Crystal  Space group  Functional  Density of states within about 0.4 eV of the Fermi level [states/eV per atom]
SnSi7C2  Cm  r²SCAN  0.043